compound & space group & system & theory & remark & surface energy σ [J m⁻²] \\
\hline
VFePtPd(100) surface & I-4m2 & 5.6 Å film & DFT (r2SCAN) & doubtful & 2.42 \\